Calculated properties

a 2-atom Mo cluster on Si(100)-(2×1), with one H on each dimer atom, lowest form found, including any reaction with the surface; r2SCAN+rVV10 (remark: an atom lies within the surface; the lowest form lies wholly beneath the top layer; it reacts with the surface, and a lower structure may well be missing); r_min(Mo-Mo) within the cluster: 3.20 Å; shortest distance to a surface Si atom: 2.37 Å; cluster–substrate binding energy excluding the relaxation of the detached cluster (positive = bound): 6.17 eV